When hexagonal WPt5 (P-62m) (at 1.5 GPa) is calculated with HSE06, the near-Fermi-level density of states (DOS, window half-width ≈ 0.2 eV) is 0.795 states/eV per atom.